First-principles data

Formula & Symmetry & Case & Functional & Remark & Result \\
\hline
bare Mo(110) slab & - & surface Mo atom (bonded to 10 Mo, and to Cl and Si of the adsorbate; 0.1 Å above the adsorbate-free surface's top heavy atom; one of 2 alike) beside intact adsorbed SiCl2, at a coverage of 0.89/nm² & r2SCAN on r2SCAN+rVV10 geometries & at best metastable, as a reacted form is lower & ground-state q_Bader(Mo) 0.20 e; Bader charge of Mo with the core hole (hole charge included) -0.26 e; range (max − min) of Mo 3d5/2 shifts over like atoms in the initial-state approximation 0.07 eV \\
Ni2Si & Pnma & Mo diffusion via vacancies, replacing nickel, paired with a nickel vacancy, b the shortest and c the longest axis & DFT (r2SCAN) & - & Q_Bader(Mo), lowest-energy state 0.48 e; m_Mo, lowest-energy state 0 Bohr magnetons; defect-induced volume change upon relaxation, lowest-energy state 2.1 Å^3; shortest Mo-Si distance in the lowest-energy state 2.45 Å; shortest Mo-Ni distance in the lowest-energy state 2.62 Å \\
bare Al(111) & - & Mo atom (in F4Mo; bonded to 4 F, and to Al of the surface) of reacted MoF6 (split into F4Mo (on Al) and 2 × F (on Al)), coverage 0.91 per nm² & r2SCAN on r2SCAN+rVV10 geometries & other products may be lower & ground-state q_Bader(Mo) 0.52 e; Bader charge of Mo with the core hole (hole charge included) 0.34 e; Bader electron gain ΔN of the adsorbate in response to core ionization (overestimates the transferred charge) 1.10 \\
clean (001) face of TiSi2 in the C54 structure & - & Mo atom (bonded to 6 C) of intact adsorbed Mo(CO)6, at a coverage of 0.64/nm² & r2SCAN on r2SCAN+rVV10 geometries & the thin slab distorts; the surface is metastable, as it has a lower form; at best metastable, as a reacted form is lower & ground-state q_Bader(Mo) 1.39 e; Bader charge of Mo with the core hole (hole charge included) 1.04 e; Bader electron gain ΔN of the adsorbate in response to core ionization (overestimates the transferred charge) 0.81 \\
2H-MoS2 & - & (N(S) + W(Mo)) complex, 2H polytype, at the measured lattice, charge -1, atom: Mo with 1 N at 2.03 Å and 5 S at 2.41 to 2.42 Å, 2.0 Å from the defect & DFT (r2SCAN) & - & Mo Bader charge q (ground state) 1.39 e; Mo Bader charge variation ΔQ with respect to the perfect lattice 0.13 e \\
bare m-HfO2(001) surface & - & Mo atom (bonded to 6 F, and to O of the surface) of intact adsorbed MoF6, at a coverage of 0.95/nm² & r2SCAN on r2SCAN+rVV10 geometries & the surface is metastable, as it has a lower form; partly dissociated, with a bond stretched by over 18%; at best metastable, as a reacted form is lower; a bond of the surface opens; less sure, as electrons probably drifted into a level that the hole pulls down & Bader charge of Mo with the core hole (hole charge included) 2.72 e; Bader electron gain ΔN of the adsorbate in response to core ionization (overestimates the transferred charge) 0.75 \\